Calculated properties

compound  symmetry  case  functional  remark  result
trigonal TaWSi2C4  #156  -  PET-OMAD-S (machine-learned potential)  -  ΔE_f 0.11 eV per atom
monoclinic Sr2TaNbO7  #8  -4.5% biaxial strain in the (001) plane, other dimensions held  r2SCAN meta-GGA  -  mean NN distance 1.932 Å; minimum first-shell coordination distance d_min of Sr 2.320 Å; maximum first-shell bond length around strontium 2.457 Å
tetragonal MgHfZrIn3  #139  -  WC  -  density of states within about 0.4 eV of the Fermi energy 0.565 states/eV per atom
cubic Ba2Ge  #225  -  r2SCAN meta-GGA  -  compression modulus 21 GPa
pyrochlore Lu2Hf2O7  Fd-3m  -  r²SCAN+D3(BJ)-ATM  -  average electron effective mass 0.55 mₑ
tetragonal Ca2La2Ir  #123  -  r2SCAN meta-GGA  -  a 5.611 Å; unit-cell edge length c 5.884 Å; density 4.932 g cm⁻³; mean NN distance 3.065 Å; mean interatomic distance between iridium and its 6 nearest neighbouring atoms 2.851 Å
triclinic Y4Se5S  #2  -  r2SCAN meta-GGA  -  cell volume per atom 28.2 Å³/atom
tetragonal Al3PTe2  #139  -  TM  -  ΔE_f -0.19 eV per atom
tetragonal HfPtPdCu  #119  +1.6% biaxial strain in the (001) plane  MACE-MPA-0 (machine-learned potential)  without LO-TO splitting  top zone-centre optical mode 163 cm^-1
cubic ScCu4Al  #216  -  DFT (PBEsol)  -  cell volume per atom 13.5 Å³/atom
hexagonal BaMg3  #194  -  DFT (PBEsol)  -  ΔE_f 0.01 eV per atom
orthorhombic ScInSe2  #38  -  HSE06 hybrid DFT  -  calculated electronic band gap 0.00 eV